Ga<sub>2</sub>Nb<sub>5</sub>TaN<sub>2</sub> in Amm2 was studied in r2SCAN, where its bulk modulus B<sub>0</sub> equals 223 GPa. Within PET-OMAD-S (machine-learned potential), HgCd<sub>4</sub>S<sub>2</sub>Te<sub>3</sub> in Cm is found to have a bulk modulus B<sub>0</sub> of 46 GPa.